Computed values

DFT (LDA) run on C6H4F8N2O6 (space group P-1, No. 2) (remark: doubtful) finished: electron effective mass = 8.73 mₑ
DFT-HSE06 run on CaO2 (space group I41/amd) (remark: doubtful) finished: calculated lowest direct band-gap energy E_dir = 1.260 eV
AM05 run on O3 Pb1 Ti1 (space group Amm2, No. 38) finished: electron effective mass = 0.78 mₑ
SevenNet-l3i5 (machine-learned potential) run on perovskite-type Mn4C finished: vL (polycrystal) = 5.008 km/s, aggregate shear-wave velocity VS = 3.110 km/s, Debye temperature from elastic wave velocities = 463.6 K
PET-MAD-S 1.6 (machine-learned potential) run on Cd1 Hf6 Si1 Zn4 (space group Cmmm, No. 65) finished: cell volume per atom = 18 Å³/atom
DFT-HSE06 run on Cu3 Ni2 (space group Immm, No. 71), +2% biaxial strain in the (100) plane finished: magnetic moment = 0.3 μB/atom
DFT-HSE06 run on ScCu2Zn (space group P4/mmm) finished: lowest zone-centre optic mode frequency (negative when imaginary) = 131.7 cm^-1
rVV10 run on C6H3Cl3 (space group C2/c), at 3 GPa finished: harmonic mean of the directional hole effective masses = 1.436 mₑ
PET-MAD-S 1.6 (machine-learned potential) run on Ge2 Na1 S4 Y1 (space group P2/m, No. 10) finished: cell volume per atom = 21 Å³/atom
DFT-r2SCAN run on Al6 As1 N1 P4 (space group P3m1, No. 156), at 8 GPa finished: calculated band gap = 0.7 eV
DFT-r2SCAN run on LaAg2BiO2Se2 (space group P4mm) finished: heat of formation = -1.5 eV/atom
DFT-r2SCAN run on InAl5NAs5 (space group P3m1) finished: calculated density = 4.094 g/cm3, average nearest-neighbor distance ⟨dNN⟩ = 2.372 angstrom, cell parameter a = 3.918 angstrom, lattice parameter c = 19.47 angstrom, average N-site bond length (4 nearest neighbors) = 2.270 angstrom
DFT (LDA) run on Al3 As2 Ga1 N1 P1 (space group Cm, No. 8) finished: electron effective mass = 0.16 mₑ
DFT-PBEsol run on Co1 Ni3 Pt2 Si6 (space group P4mm, No. 99), -1% uniaxial strain along [110] finished: density of states N(E) averaged over approximately EF ± 0.4 eV = 0.296 states/eV per atom, total energy per atom referenced to zero strain = 1.164 meV per atom, σ (uniaxial, tension positive) = -3.014 GPa
DFT-PBEsol run on Ag2 As1 Sc1 Se4 (space group Imma, No. 74) finished: cell volume per atom = 21 Å³/atom
SevenNet-l3i5 (machine-learned potential) run on Cu3 Ir1 Pt2 (space group Pmmm, No. 47) finished: lowest zone-centre optic mode frequency (negative when imaginary) = 64.32 cm^-1
r2SCAN+D3(BJ)-ATM run on Nb2 Se8 Ta1 W1 (space group Pmm2, No. 25) finished: density of states N(E) averaged over approximately EF ± 0.4 eV = 0.528 states/eV per atom
DFT-r2SCAN run on Hg1 Mg1 Te6 Zn4 (space group P3m1, No. 156) finished: cell volume per atom = 31 Å³/atom
DFT-PBEsol run on C4 Nb6 Ta1 W1 (space group P3m1, No. 156), -0.5% biaxial strain in the (0001) plane finished: cell volume per atom = 13 Å³/atom
EAM (force field) run on Mo1 Pt12 (space group Im-3, No. 204) finished: lowest zone-centre optic mode frequency (negative when imaginary) = 54.86 cm^-1
DFT (LDA) run on Ca1 Cu3 Te4 (space group P-43m, No. 215) finished: cell volume per atom = 24 Å³/atom
DFT-PBEsol run on ScMn2Ga4 (space group I4/mmm) finished: lowest zone-centre optic mode frequency (negative when imaginary) = 94.37 cm^-1
DFT-PBEsol run on FeCoPd6 (space group P4/mmm) finished: magnetic moment = 0.9 μB/atom
optB88-vdW run on Mo3 Se5 Te3 V1 (space group P3m1, No. 156) finished: magnetic moment = 0.1 μB/atom
DFT-r2SCAN run on Au1 Cu1 In2 O2 Se2 (space group P-4m2, No. 115) finished: heat of formation = -0.7 eV/atom
DFT-PBEsol run on Mg2 Pb3 S4 Se1 (space group R3m, No. 160) finished: calculated density = 6.365 g/cm3, average nearest-neighbor distance ⟨dNN⟩ = 2.796 angstrom, cell parameter a = 3.984 angstrom, lattice parameter c = 49.95 angstrom, average Mg-site bond length (6 nearest neighbors) = 2.706 angstrom
HLE17 run on Cs1 H8 Pd2 Rb3 (space group P-4, No. 81), at 4 GPa (remark: doubtful) finished: harmonic mean of the directional hole effective masses = 8.839 mₑ
DFT-PBEsol run on TiO2 (space group I41/amd) finished: energy per atom referenced to the P63/mmc structure = 0.28 meV per atom
DFT (LDA) run on S1 Se1 Ta1, 2D sheet (remark: doubtful) finished: workfunction = 5.9 eV
DFT (LDA) run on O8 Sn1 Sr4 W1 (space group P4/mmm, No. 123), +3% uniaxial strain along [100] finished: density of states N(E) averaged over approximately EF ± 0.4 eV = 0.228 states/eV per atom
HISS run on Ca1 Zn1 (space group Pnma, No. 62) finished: cell volume per atom = 28 Å³/atom
DFT-r2SCAN run on C6H18Cr2N12 (space group R-3, No. 148), -1.6% uniaxial strain along [1-100] finished: magnetic moment = 0.2 μB/atom